detailed balance with unit sticking on optB88-vdW//rev-vdW-DF2 run on cyclo-[CH(CH2CH3)CH2CH2CH2CH2] on Al-terminated Ni2Al3(10-11) (remark: the same calculation in rev-vdW-DF2 missed its lab check on binding energies) finished: base-10 logarithm of the desorption rate constant in s⁻¹ at 200 °C = 9.5, base-10 logarithm of the desorption rate constant in s⁻¹ at 300 °C = 10.7, base-10 logarithm of the desorption rate constant in s⁻¹ at 400 °C = 11.5
detailed balance with unit sticking on RPBE//rev-vdW-DF2 run on RhCl3/Rh(100) adsorption system (remark: the same calculation in rev-vdW-DF2 missed its lab check on binding energies; a pose with a barely broken bond is lower; some starts fell apart, so it may be short-lived) finished: base-10 logarithm of the desorption rate constant in s⁻¹ at 200 °C = -17.9, base-10 logarithm of the desorption rate constant in s⁻¹ at 300 °C = -11.5, base-10 logarithm of the desorption rate constant in s⁻¹ at 400 °C = -7.1